According to r²SCAN, Ba2N2Br in C2/c, #15 (-2.4% uniaxial deformation along [100], cell otherwise fixed) (remark: without LO-TO splitting) has a highest-frequency Γ mode without LO–TO splitting of 1295 cm-1.

According to vdW-DF3-opt1, ordered Mg0.5Hg0.5Se0.75Te0.25 in P3m1, #156 (remark: without LO-TO splitting) has a highest-frequency Γ mode without LO–TO splitting of 304 cm-1.

According to GGA-PBEsol, GaZn2Ag in R3m, #160 (shear strain of +1.12% between the [1-100] and [11-20] directions) (remark: without LO-TO splitting) has a highest-frequency Γ mode without LO–TO splitting of 209 cm-1.

At the r²SCAN level, CdK2GeS4 in I-4, #82 (remark: without LO-TO splitting) shows a highest-frequency Γ mode without LO–TO splitting of 384 cm-1.

According to Stillinger-Weber (force field), Zn3S2Te in R3m, #160 (remark: without LO-TO splitting) has a highest-frequency Γ mode without LO–TO splitting of 445 cm-1.

According to r²SCAN, CoV3Hf2 in R-3m, #166 (uniaxial strain ε = +1% along [11-20]) (remark: without LO-TO splitting) has a highest-frequency Γ mode without LO–TO splitting of 328 cm-1.

According to PET-OMat-S (machine-learned potential), InTi4GeN2 in P-6m2, #187 (remark: without LO-TO splitting) has a highest-frequency Γ mode without LO–TO splitting of 574 cm-1.

According to r2SCAN+D3(BJ), Ti3Se5Te in P3m1, #156 (keeping the Zr3Se5Te lattice) (remark: without LO-TO splitting) has a highest-frequency Γ mode without LO–TO splitting of 274 cm-1.

According to SevenNet-0+D3(BJ) (machine-learned potential), CdHgS2 in I-42d (+0.5% biaxial strain in the (100) plane) (remark: without LO-TO splitting) has a highest-frequency Γ mode without LO–TO splitting of 277 cm-1.

According to GGA-PBEsol, Sn7SSe5Te in R3m, #160 (remark: without LO-TO splitting) has a highest-frequency Γ mode without LO–TO splitting of 200 cm-1.

At the GGA-PBEsol level, Zn3GaCu2 in P-4m2, #115 (remark: without LO-TO splitting) shows a highest-frequency Γ mode without LO–TO splitting of 232 cm-1.

According to GGA-PBEsol, Al4Pt3Co in R3, #146 (6 GPa) (remark: without LO-TO splitting) has a highest-frequency Γ mode without LO–TO splitting of 392 cm-1.

At the PET-OMat-S+D3(BJ) (machine-learned potential) level, Ga3Sc4N7 in Immm, #71 (remark: without LO-TO splitting) shows a highest-frequency Γ mode without LO–TO splitting of 675 cm-1.

According to r²SCAN, molybdenum dinitride in P-6m2, #187 (2.5 GPa) (remark: without LO-TO splitting) has a highest-frequency Γ mode without LO–TO splitting of 1100 cm-1.

According to HSE, ordered CaCu2Te1.5Se0.5 in Cm, #8 (1.5 GPa) (remark: without LO-TO splitting) has a highest-frequency Γ mode without LO–TO splitting of 211 cm-1.

According to r²SCAN, AlB3N4 in P-43m, #215 (remark: without LO-TO splitting) has a highest-frequency Γ mode without LO–TO splitting of 1045 cm-1.

According to r²SCAN, ordered CaIn1.5Ga0.5Te4 in Pm, #6 (under biaxial strain of +3.6% in the (010) plane) (remark: without LO-TO splitting) has a highest-frequency Γ mode without LO–TO splitting of 205 cm-1.

At the r²SCAN level, ZnSrOTe in P63mc, #186 (under biaxial strain of -0.75% in the (10-10) plane) (remark: without LO-TO splitting) shows a highest-frequency Γ mode without LO–TO splitting of 588 cm-1.

According to rVV10, ZnCoI3Br in P1, #1 (remark: without LO-TO splitting) has a highest-frequency Γ mode without LO–TO splitting of 226 cm-1.

According to GGA-PBEsol, NaKAuP in Ama2 (remark: without LO-TO splitting) has a highest-frequency Γ mode without LO–TO splitting of 333 cm-1.

At the GGA-PBEsol level, Ga3Co2Mn in P4/mmm, #123 (under biaxial strain of -2.4% in the (110) plane) (remark: without LO-TO splitting) shows a highest-frequency Γ mode without LO–TO splitting of 282 cm-1.

According to WC, ordered Cd0.25Mg0.75S0.75Se0.25 in Pmm2, #25 (remark: without LO-TO splitting) has a highest-frequency Γ mode without LO–TO splitting of 377 cm-1.

According to SevenNet-l3i5 (machine-learned potential), Rb5LiSOTe in P4mm (remark: without LO-TO splitting) has a highest-frequency Γ mode without LO–TO splitting of 724 cm-1.

According to r²SCAN, InGaN2 in P2/m (remark: without LO-TO splitting) has a highest-frequency Γ mode without LO–TO splitting of 664 cm-1.

At the GGA-PBEsol level, TaZnPtNi in I-4m2 (remark: without LO-TO splitting) shows a highest-frequency Γ mode without LO–TO splitting of 217 cm-1.

At the rev-vdW-DF2 level, 3R graphite (carbon) (under biaxial strain of -2.4% in the (0001) plane) (remark: without LO-TO splitting) shows a highest-frequency Γ mode without LO–TO splitting of 1703 cm-1. Experimentally, unstrained C (diamond, Fd-3m) has a highest zone-centre phonon of 1332 cm⁻¹ (single crystal, Raman).

At the PET-OMat-S (machine-learned potential) level, PtMn2Mo in P4/mmm, #123 (keeping the CrMn2Pt lattice) (remark: without LO-TO splitting) shows a highest-frequency Γ mode without LO–TO splitting of 229 cm-1.

At the SevenNet-0 (machine-learned potential) level, PdRh2Si2 in P4/mbm, #127 (remark: without LO-TO splitting) shows a highest-frequency Γ mode without LO–TO splitting of 360 cm-1.

According to r²SCAN, SrCsP in P4/nmm, #129 (remark: without LO-TO splitting) has a highest-frequency Γ mode without LO–TO splitting of 199 cm-1.

At the GGA-PBEsol level, Zr3Sc in P-6m2, #187 (remark: without LO-TO splitting) shows a highest-frequency Γ mode without LO–TO splitting of 182 cm-1.

According to PET-MAD-S 1.6 (machine-learned potential), SnCd4Se5 in I4/mmm, #139 (uniaxial strain ε = -2% along [110]) (remark: without LO-TO splitting) has a highest-frequency Γ mode without LO–TO splitting of 162 cm-1.

According to HSE, ThK2Sb2 in P-3m1, #164 (remark: without LO-TO splitting) has a highest-frequency Γ mode without LO–TO splitting of 145 cm-1.